Computed values

LaZrNi2Ge2 [P-3m1]
functional: DFT (PBEsol)
product of resistivity and electron mean free path in the ab plane: 19.26 10⁻¹⁶ Ω m²
product of resistivity and electron mean free path along the c direction: 14.12 10⁻¹⁶ Ω m²
ν_VRH: 0.279
longitudinal sound speed in the polycrystalline material: 5.134 km/s
polycrystalline transverse sound velocity: 2.841 km/s
Debye temperature from elastic constants: 360.4 K

CsAuZnTe2 [Cmme]
functional: optB88-vdW
volume per atom: 35.5 Å^3/atom

Sn6S3Te2Se [Cm]
functional: DFT (PBEsol)
Voigt–Reuss–Hill shear modulus: 26.56 GPa
aggregate Young's modulus Y (VRH): 66.99 GPa
highest zone-center phonon frequency of the computed cell: 168.9 cm-1
Sn2STe–Sn2SSe mixing energy (Cm endmembers as reference): 5.461 meV/atom
ν_VRH: 0.261
longitudinal sound speed in the polycrystalline material: 3.706 km/s

Ba2SrO3 [Immm]
functional: DFT (PBEsol)
conduction-band effective mass: 0.50 m0

TiRu2 [Cmmm]
functional: DFT (PBEsol)
volume per atom: 14.0 Å^3/atom

4H hexagonal silver, +1.2% uniaxial strain parallel to [11-20]
functional: EAM (force field)
remark: without LO-TO splitting
highest Γ-point phonon frequency: 172 cm-1

InAl2As3 [Imm2]
functional: DFT (PBEsol)
conduction-band effective mass: 0.07 m0

V2TaIr [P4_2/mmc]
functional: PET-MAD-S 1.6 (machine-learned potential)
ΔEf: -0.45 eV atom⁻¹